Simulation summary

2-cation-layer rutile (P42/mnm) GeO₂(110) slab in vacuum, bare surfaces / r²SCAN+rVV10 (remark: not checked against measurements) / cation interlayer distance d_1,2, counted from the surface and averaged over the two sides of the slab: 3.180 angstrom
Ti–Ge pair (neutral atoms, isolated), unrestricted formalism, lowest electronic state obtained / scalar-relativistic r²SCAN / ⟨S**2⟩ at r = 1.2 Å: 2.01 / ⟨S**2⟩ at r = 1.3 Å: 2.01 / ⟨S**2⟩ at r = 1.4 Å: 2.01 / ⟨S**2⟩ at r = 1.5 Å: 2.02 / ⟨S**2⟩ at r = 1.6 Å: 2.01 / ⟨S**2⟩ at r = 1.8 Å: 2.02